When randomly distributed substitutional W on Ir sites in Ir in Fm-3m (12.0 defects per 100 lattice sites) is calculated with PBEsol, the shortest distance from W to the nearest W is 2.69 Å, the shortest distance from W to the nearest Ir is 2.62 Å and the shortest distance from Ir to the nearest Ir is 2.65 Å.